Calculated properties

- an extra C atom in amorphous Ta50C25N25, mean over cells: DFT-r2SCAN (remark: not checked against measurements; a most stable site has a host atom moved to another place, and a lower one may have been missed; one hop may have a higher saddle; exchange with the host's own atoms wasn't searched, and may be easier; a learned potential made the glass) zero-point correction to the activation energy of diffusion -0.01 eV
- additional He atom in a-Ta₂N, avg. across cells: DFT-r2SCAN (remark: not checked against measurements; a cell of the glass isn't fully settled; the settled glass's own saddles weren't calculated, which makes the barrier unsure; a most stable site has a host atom moved to another place, and a lower one may have been missed; one hop may have a higher saddle; a learned potential made the glass) zero-point correction to the activation energy of diffusion 0.01 eV